compound & space group & system & theory & result \\
\hline
rhombohedral HfNbCN & R3m & +3% biaxial strain in the (0001) plane & DFT (PBE) & mean density of states in a window of roughly ±0.2 eV centred on E_F 0.347 states/eV per atom; Fermi velocity averaged over the Fermi surface 6.529 10⁵ m/s \\
orthorhombic NbMoCo & Ima2 & - & r2SCAN meta-GGA & mean density of states in a window of roughly ±0.2 eV centred on E_F 1.003 states/eV per atom \\